Simulation summary

HSE06 ΔSCF on r2SCAN+rVV10 geometries predicts that a C atom (in C3H9OSi; bonded to 3 H and Si; one of 3 alike) of reacted SiMe3(OMe) (split into C3H9OSi (on Si) and CH3 (on Si)) on bare Si(100) in the p(2×2) buckled-dimer reconstruction (adsorbed at an areal density of 0.85/nm²) (remark: not checked against measurements; other products may be lower) has a core-level C 1s binding-energy shift (relative to C bonded to 3 H and Si in gaseous SiMe3(OMe)) of -0.69 eV. RPBE ΔSCF on r2SCAN+rVV10 geometries gives a C atom (bonded to 2 N, and to O of the surface) of intact adsorbed 1,3-dimethylimidazol-2-ylidene on Ru(0001), with a quarter layer of O in hcp hollows (2×2) (coverage 0.99 per nm²) (remark: not checked against measurements; a bond of the surface opens) a core-level C 1s binding-energy shift (relative to C bonded to 2 N in gaseous IMe, after adding the adsorbate-free surface's work function) of 2.73 eV. HSE06 ΔSCF on r2SCAN+rVV10 geometries predicts that a C atom (in C12H16HfN; bonded to 3 C and Hf; one of 2 alike) of the adsorbed product of the step O-Hf(MeCp)2(OMe)* + NH3 → O-Hf(MeCp)2(NH2)* + MeOH (earlier: Hf(MeCp)2Me(OMe) binds at O-H and loses Me as CH4) on α-cristobalite SiO₂(101) surface with 4.9 single silanol groups per nm² (adsorbed at an areal density of 0.61/nm²) (remark: not checked against measurements; the product may have lower forms) has a core-level C 1s binding-energy shift (relative to C bonded to 3 C and Hf in gaseous Hf(MeCp)2Me(OMe)) of 0.48 eV. r2SCAN ΔSCF on r2SCAN+rVV10 geometries predicts that a C atom (in C6H16NSi; bonded to H, 2 C and N; one of 2 alike) of reacted SiH3(NiPr2) (split into C6H16NSi (on Ga and O) and H (on Zn)) on bare amorphous InGaZnO4 (coverage 0.86 per nm²) (remark: not checked against measurements; one small patch, and a learned potential made the glass; other products may be lower) has a core-level C 1s binding-energy shift (relative to C bonded to H, N and 2 C in gaseous SiH3(NiPr2)) of 0.75 eV, an initial-state part of the C 1s shift (relative to C bonded to H, N and 2 C in gaseous SiH3(NiPr2)) of 1.91 eV and a final-state (screening) part of the C 1s shift (relative to C bonded to H, N and 2 C in gaseous SiH3(NiPr2)) of -1.16 eV. PBEsol ΔSCF on r2SCAN+rVV10 geometries predicts that a C atom (bonded to H, 2 C and Hf; one of 5 alike) of intact adsorbed HfCp(NMe2)3 on pristine copper (111) substrate (adsorbed at an areal density of 0.67/nm²) (remark: not checked against measurements; a charge-transfer final state, so the main line may lie higher) has a core-level C 1s binding-energy shift (relative to C bonded to H, 2 C and Hf in gaseous HfCp(NMe2)3, after adding the adsorbate-free surface's work function) of 0.26 eV. RPBE ΔSCF on r2SCAN+rVV10 geometries gives a C atom (in C6H6, which has no bond to the surface; bonded to H and 2 C; one of 6 alike) of reacted (benzene)(1,3-cyclohexadiene)ruthenium (split into C6H8Ru (on Mo and O) and C6H6 (with no bond to the surface)) on Mo(110) surface with a 1/2 ML (2×1) oxygen overlayer in threefold sites (adsorbed at an areal density of 0.89/nm²) (remark: not checked against measurements; other products may be lower; a charge-transfer final state, so the main line may lie higher) a core-level C 1s binding-energy shift (relative to C bonded to H, 2 C and Ru in gaseous Ru(C6H6)(chd), 1.41, 1.42 and 2.21 Å from its heavy neighbours, after adding the adsorbate-free surface's work function) of -1.20 eV. r2SCAN ΔSCF on r2SCAN+rVV10 geometries predicts that a C atom (in C3H9HfNO; bonded to 3 H and C) of the adsorbed product of the step (O)2Hf(NEtMe)2* + H2O → (O)2Hf(NEtMe)(OH)* + HNEtMe (earlier: Hf(NEtMe)4 binds at O-H and loses NEtMe as HNEtMe, then the grafted group loses NEtMe as HNEtMe to another O-H) on HfO₂(-111) (monoclinic, hydroxylated, 2.3 terminal OH nm⁻² + 2.3 bridging OH nm⁻²) (adsorbed at an areal density of 0.76/nm²) (remark: not checked against measurements; the product may have lower forms) has a core-level C 1s binding-energy shift (relative to C bonded to 3 H and C in gaseous Hf(NEtMe)4) of 0.05 eV, an initial-state part of the C 1s shift (relative to C bonded to 3 H and C in gaseous Hf(NEtMe)4) of 0.92 eV and a final-state (screening) part of the C 1s shift (relative to C bonded to 3 H and C in gaseous Hf(NEtMe)4) of -0.87 eV. r2SCAN ΔSCF on r2SCAN+rVV10 geometries predicts that a C atom (in C2H5Zn; bonded to 3 H and C) of reacted ZnEt2 (split into C2H5Zn (on Ni and Si) and C2H5 (on Si)) on bare (010) surface of NiSi (space group Pnma, b < a and b < c) (adsorbed at an areal density of 0.44/nm²) (remark: not checked against measurements; the thin slab distorts; the surface is metastable, as it has a lower form; other products may be lower) has a core-level C 1s binding-energy shift (relative to C bonded to 3 H and C in gaseous ZnEt2, after adding the adsorbate-free surface's work function) of -1.45 eV, an initial-state part of the C 1s shift (relative to C bonded to 3 H and C in gaseous ZnEt2, after adding the adsorbate-free surface's work function) of 0.64 eV and a final-state (screening) part of the C 1s shift (relative to C bonded to 3 H and C in gaseous ZnEt2, after adding the adsorbate-free surface's work function) of -2.09 eV. r2SCAN ΔSCF on r2SCAN+rVV10 geometries gives a C atom (in C12H30HfN3; bonded to 2 H, N and C; one of 6 alike) of the adsorbed product of the step N-H* + Hf(NEt2)4 → N-Hf(NEt2)3* + HNEt2 on β-Si3N4(0001) with 6.0 NH2 and 6.0 NH per nm² (coverage 0.67 per nm²) (remark: not checked against measurements; the product may have lower forms) a core-level C 1s binding-energy shift (relative to C bonded to 2 H, N and C in gaseous Hf(NEt2)4) of -1.20 eV, an initial-state part of the C 1s shift (relative to C bonded to 2 H, N and C in gaseous Hf(NEt2)4) of -0.39 eV and a final-state (screening) part of the C 1s shift (relative to C bonded to 2 H, N and C in gaseous Hf(NEt2)4) of -0.81 eV. PBEsol ΔSCF on r2SCAN+rVV10 geometries gives a C atom (bonded to 3 H and Al, and to Al of the surface; one of 3 alike) of intact adsorbed AlMe3 on bare α-Al2O3(0001) (coverage 0.73 per nm²) (remark: not checked against measurements; at best metastable, as a reacted form is lower) a core-level C 1s binding-energy shift (relative to C bonded to 3 H and Al in gaseous AlMe3) of 0.12 eV. PBEsol ΔSCF on r2SCAN+rVV10 geometries predicts that a C atom (bonded to F, and to 3 Si of the surface) of intact adsorbed CF on CoSi₂(111) (bare, Si-Co-Si termination) (adsorbed at an areal density of 0.91/nm²) (remark: not checked against measurements; at best metastable, as a reacted form is lower; a bond of the surface opens) has a core-level C 1s binding-energy shift (relative to C bonded to 4 H in gaseous CH4, after adding the adsorbate-free surface's work function) of -0.78 eV. PBEsol ΔSCF on r2SCAN+rVV10 geometries predicts that a C atom (bonded to 3 H and Si; one of 3 alike) of intact adsorbed SiMe3Cl on bare AlN(10-10) (coverage 1.08 per nm²) (remark: not checked against measurements; at best metastable, as a reacted form is lower) has a core-level C 1s binding-energy shift (relative to C bonded to 3 H and Si in gaseous SiMe3Cl) of -0.51 eV.